First-principles data

We ran DFT-PBEsol on GaBP2 [P-4m2] (-1% biaxial strain in the (001) plane) (remark: doubtful: the gap is so narrow that the bands may be crossed or inverted) and found that its calculated band gap is 0.1 eV. When hexagonal La2O3 [P-3m1] (under biaxial strain of +1.2% in the (0001) plane) is calculated with HSE06@PBE, the calculated band gap is 5.6 eV. In experiments on unstrained La2O3 (P-3m1), the band gap is 5.5 eV. We ran DFT-PBE on rock-salt RbCl (external pressure of 1 GPa) and found that its calculated band gap is 5.0 eV. When RbCl (rocksalt, Fm-3m) at ambient pressure is measured, the band gap is 8.2 eV (80 K, direct, Γ15(3/2)-Γ1 interband threshold, optical absorption). We ran DFT (LDA) on 3R-CuAlO2 (external pressure of 4 GPa) and found that its calculated band gap is 2.2 eV.